Computed values

- CsRb2P [Fm-3m, #225], at the lattice parameters of CsRb2As: PBEsol lowest Γ-point phonon frequency excluding acoustic modes (imaginary reported as negative) 47.37 cm-1